With r2SCAN, we obtain for Li4B3C5 [P63/mmc] a net moment of 0.00 μB/atom.